Computed values

As₂O₃ (arsenic trioxide) in Cc, no. 9 by evGW0 => theoretical electronic band gap 6.56 eV [measured: As2O3 (monoclinic, P21/c): band gap 4.0 eV]